First-principles data

Sn2Ge3SiN8 [Pm, No. 6], (001) biaxial strain, ε = +2%
functional: AM05
computed band gap: 1.02 eV